BeGe₂PSb₃Zn (space group P1) by r2SCAN -> formation energy -0.1 eV/atom
S₃SeTe₂Ti₃ (space group P31m) by r2SCAN+D3(BJ) -> formation energy -1.3 eV/atom
N₅Nb₂Ta₂Ti (space group P3m1) by PBEsol -> formation energy -1.4 eV/atom
Bi₂GeS (space group I4̄2d) by PBEsol -> formation energy 0.2 eV/atom
AgTe₂Y (space group P4̄2₁m) by PET-MAD-S 1.6 (machine-learned potential) -> formation energy -1.1 eV/atom
A15 AlV₃ by PET-OMat-S (machine-learned potential) -> formation energy -0.1 eV/atom
Al₄LaW₂ (space group I4/mmm) by optB88-vdW -> formation energy -0.2 eV/atom
HgMg₃S₂Te₂ (space group P3m1) by LDA (remark: doubtful: it includes the strain energy of another functional's geometry) -> formation energy -0.9 eV/atom